Simulation summary

1. La$_{0.75}$Y$_{0.25}$PtAl in Pnma, #62, disordered solid solution: r²SCAN volume 21.2 Å³/atom